[r2SCAN molecular dynamics] bare silicon (100) with p(2×2) dimer buckling, one impact of a neutral 50 eV Kr atom, projectile launched perpendicular to the surface, aimed to miss top-layer silicon by 1.79 Å and silicon 1.4 Å deep by 0.84 Å, 0 K substrate, depths taken from the highest host atom, negative above it (remark: one trajectory, not a mean): kinetic energy of the projectile (at 1.2 fs) = 50.00 eV, kinetic energy of the projectile (at 7.3 fs) = 49.89 eV, kinetic energy of the projectile (at 13.3 fs) = 49.38 eV, kinetic energy of the projectile (at 19.5 fs) = 47.86 eV, kinetic energy of the projectile (at 25.7 fs) = 44.45 eV, kinetic energy of the projectile (at 32.3 fs) = 38.52 eV